First-principles data

With LAK on r²SCAN geometries, we obtain for an O atom (bonded to 3 In; 3.75 Å from the defect) at interstitial H (charge -1; as a hydroxyl; nearest metals Zn at 2.4 Å, Zn at 2.5 Å, Zn at 2.5 Å, Zn at 2.5 Å and In at 3.1 Å) in amorphous In-Zn oxide (In:Zn = 1:2) (remark: such values missed their lab check; a learned potential made the glass; it may ionize in a larger cell; metals trap two of the electrons, and in HSE06 such forms are almost never as stable as charge +1; includes a lasting rearrangement of the glass) a NQCC C_Q for ¹⁷O of 3.00 MHz.

With HSE06, we obtain for a Ga vacancy near the GaN(0001)/Al$_2$SiO$_5$ interface (4.1 Å into the GaN from interface 2, the N face, (000-1), of GaN against Al2SiO5, at a site bonded to 4 N, Fermi level at the VBM of GaN, against α-Ga) (remark: one site in one model; a hybrid's energy for a metal is a doubtful reference; not checked against measurements) a formation energy for a defect charge of +1 of 6.84 eV, a formation energy for a defect charge of 0 of 7.80 eV, a formation energy for a defect charge of -1 of 9.33 eV and a formation energy for a defect charge of -2 of 11.24 eV.

Calculations on gaseous Mg(OAc)2 (name: bis(acetato)magnesium) with binary-encounter-Bethe (BEB) theory on Hartree-Fock orbitals with an ωB97M-V threshold (remark: this method missed its lab check) yield a σ$_{max}$ (total electron-impact ionization) of 15.4 Å².

Calculations on the decomposition of SiHCl$_3$* to SiCl$_3$* + H* over silicon-terminated Mo$_3$Si(110) with preadsorbed fluorine (14.8 atoms/nm²) (simulation cell of 1.35 nm² in the surface plane) with harmonic transition-state theory on optB88-vdW//rev-vdW-DF2 (remark: the same calculation in rev-vdW-DF2 missed its lab check on clean surfaces' barriers; the surface itself rearranges; the layer rearranges into a lower form than its reference; the layer has a lower arrangement that the search missed; counts from the reactant's rearranged layer; the top may be too high, as its layer is in a higher form than the reactant's; may include a further rebuilding of the surface; the barrier may be too low, as DFT didn't follow the whole path) yield a decadic logarithm of the forward rate coefficient in s⁻¹ at 200 °C of -4.7, a decadic logarithm of the forward rate coefficient in s⁻¹ at 300 °C of -1.8 and a decadic logarithm of the forward rate coefficient in s⁻¹ at 400 °C of 0.2.

With r²SCAN on HSE06 geometries, we obtain for W on Hf's site next to Y on Hf's site in HfZrO4 in Pc (polar orthorhombic phase, Hf and Zr in alternate (001) planes, charge 0, spin 1/2, about C1 symmetry, nucleus: O with 1 W at 2.07 Å, 2 Zr at 2.17 to 2.33 Å and 1 Hf at 2.29 Å, 2.07 Å from the atom with the most spin) a quadrupolar coupling constant χ of oxygen-17 of -2.02 MHz and a ∫(ρ↑ − ρ↓) dV over the atom's Voronoi cell of 0.040 electrons.

Calculations on a Zn atom (with a share of the trapped electrons; neighbours O at 1.95, 1.97 and 2.07 Å; nearest metal Zn at 2.48 Å; 1.73 Å from the defect) at an O vacancy (charge 0; the missing O was bonded to 4 Zn; nearest metals Zn at 1.4 Å, Zn at 1.4 Å, Zn at 1.7 Å, Zn at 3.1 Å and Zn at 3.4 Å) in amorphous oxide of Ga and Zn in the atomic ratio 1:2 with HSE06 on r²SCAN geometries (remark: such values missed their lab check; a learned potential made the glass) yield a ⁶⁷Zn quadrupolar coupling constant C_Q of 25.4 MHz and an EFG asymmetry parameter η of 0.09.

Calculations on the reaction O-H* + GaMe3 → O-GaMe2* + CH4 (first ligand exchange) on hydroxylated monoclinic-phase HfO$_2$(-111) at 2.3 terminal plus 2.3 bridging OH per nm² (periodic cell with a 1.31 nm² cross section) with r²SCAN+rVV10 (remark: includes a rearrangement of the surface; other bonds change too) yield a zero-point correction to the adsorption energy of the unreacted molecule of 0.08 eV.

With r²SCAN, we obtain for a silicon vacancy close to the Si(001)/Si$_4$O$_5$N$_2$ interface (1.0 Å inside Si, measured from interface 1, 1 O + 3 Si bonded) (remark: one site in one model; a nearby site is lower; a lower state of another sort isn't counted; the same calculation in HSE06 missed its lab check) a spacing of the (q/q−1) and (q+1/q) charge transition levels, U_eff = ε(q/q−1) − ε(q+1/q), at q = 0 of 0.89 eV.

Calculations on the reaction of the F⁻ anion with In(OH)$_2$(H$_2$O)–NHIn(OH)$_2$(H$_2$O) (model compound for InN) that cleaves the In–N linkage in water (3 additional explicit waters, etchant concentration 1 mol/L, via initial coordination of the entering group to the metal) with PBE0-D3(BJ)/SMD//B3LYP-D4 (remark: this method missed its lab check; the metal has fewer neighbors than in many solids, so may react far more easily than its film; the metal may hold too few waters; ωB97M-V's barriers on metals are below measured ones; forms with a further bridge, which can be much lower, were left out) yield a Gibbs free energy barrier at 25 °C (largest rise from the reactants or any preceding minimum) of 67.2 kJ/mol.

With rev-vdW-DF2, we obtain for the band of the antisymmetric C-H stretch of CH3 bonded to C (4 modes per cell) at the reacting site after the step ZnEt2 → ZnEt* + Et* on clean Ru(0001) (lateral cell size 1.0 nm²) (remark: the product may have lower forms) an avg. bond length (stretching bonds) of 1.103 Å.

With LAK on r²SCAN geometries, we obtain for an O atom (bonded to 1 In, 1 Ga and 1 Zn; 3.69 Å from the defect) at an O vacancy (charge 0; the missing O was bonded to 1 In, 1 Ga and 1 Zn; nearest metals Ga at 1.5 Å, In at 1.8 Å, Zn at 2.5 Å, Ga at 3.3 Å and Ga at 3.5 Å) in amorphous phase of In-Ga-Zn-O with 1:4:1 cation stoichiometry (remark: such values missed their lab check; a learned potential made the glass) a NQCC C_Q for ¹⁷O of 4.72 MHz.

Calculations on initially bare tetragonal SrTiO3(001), SrO-ended, after replacing 0.8 O per nm² by 2 Cl each (1.21 nm² cell) with HSE06//r²SCAN+rVV10 yield a shift of the vacuum level from the unmodified surface, relative to the potential deep in the slab of 1.66 eV.

With PBEsol on r²SCAN geometries, we obtain for a recoiling O atom in InGaZnO4 (layered, Ga/Zn-ordered structure, axes b < a < c, bonded to 2 Ga and 2 Zn, 182-atom cell at 0 K, kicked about 3° off the line of one of its bonds, towards that neighbour, 3° from pointing at a bonded neighbour, 82° from the c axis, on a line that passes 0.1 Å from the Ga atom 1.9 Å ahead, one trajectory after a recoil of 35.7 eV) (remark: not checked against measurements) a total formation energy of the relaxed residual defects of 5.44 eV.

With r²SCAN+rVV10, we obtain for the band of the O-H stretch of OH bonded to Si (the higher in wavenumber of 2 such; one mode per cell) at the reacting site after the step Zn-O-H* + HfCl4 → Zn-O-HfCl3* + HCl (earlier: ZnMe2 binds at O-H and loses Me as CH4, then H2O replaces the grafted group's Me with OH, releasing CH4) on Q³ α-cristobalite SiO$_2$(101) surface (4.9 SiOH nm⁻²) (lateral cell size 1.6 nm²) (remark: not checked against measurements; the product may have lower forms) an integrated IR absorption intensity per cell, polarised along the surface normal of 43 km/mol.

With DD-PBE0 on r²SCAN geometries, we obtain for an extra Ni atom in amorphous silicon oxycarbide with 9% C and no H (Fermi level at mid-gap) (remark: not checked against measurements; the glass is a bond-switching model) an equilibrium charge state of 1 e.

With r²SCAN, we obtain for an In atom (bonded to 5 O; 3.21 Å from the defect) at an O vacancy with one H 2.2 Å away (charge -1; as H on metal; the missing O was bonded to 3 Ga; the metals nearest to the vacant site are Ga at 1.5 Å, Ga at 1.6 Å, Ga at 2.2 Å, In at 3.2 Å and Ga at 3.4 Å) in amorphous oxide of In and Ga in the atomic ratio 1:5 (remark: such values missed their lab check, which had only other elements; a learned potential made the glass; metals trap two of the electrons, and in HSE06 such forms are almost never as stable as charge +1; the sign means little, as η is near 1) a nuclear quadrupole interaction constant C_Q(¹¹⁵In) of -271 MHz and an EFG asymmetry parameter η of 0.90.